Calculated properties

an O vacancy near the interface of amorphous SiO2 on monolayer MoS2, 2.5 Å into the amorphous SiO2 from interface 1, total charge 0, reaction: Si-Si + NH3 → Si-NH2 + H-Si | r²SCAN+rVV10 (remark: one path at one site in one model; only H's modes are counted, with one too many at the saddle; not checked against measurements) | vibrational zero-point term in the forward activation barrier for ¹H: -0.002 eV | change in forward barrier height due to zero-point energy, deuterated: -0.001 eV | ΔZPE of the reverse barrier with hydrogen: 0.099 eV | zero-point energy correction to the reverse barrier for deuterium: 0.070 eV | ΔZPE of reaction for H: -0.101 eV | zero-point vibrational energy (ZPVE) correction to the energy of reaction, deuterium case: -0.072 eV
O vacancy near the interface of SiO₂ on the (0001) and (000-1) faces of 4H-SiC, 3.1 Å into the amorphous SiO2 from interface 1, the Si face, (0001), of 4H-SiC against SiO2, total charge 0, reaction: Si-Si + NH3 → Si-NH2 + H-Si | r²SCAN (remark: one path at one site in one model; the bonds that change differ from those named; an end point may not be fully relaxed; the reactants have a lower arrangement; the products have a lower arrangement; only H's modes are counted, with one too many at the saddle; not checked against measurements) | vibrational zero-point term in the forward activation barrier for ¹H: -0.050 eV | change in forward barrier height due to zero-point energy, deuterated: -0.035 eV | ΔZPE of the reverse barrier with hydrogen: 0.038 eV | zero-point energy correction to the reverse barrier for deuterium: 0.027 eV | ΔZPE of reaction for H: -0.088 eV | zero-point vibrational energy (ZPVE) correction to the energy of reaction, deuterium case: -0.062 eV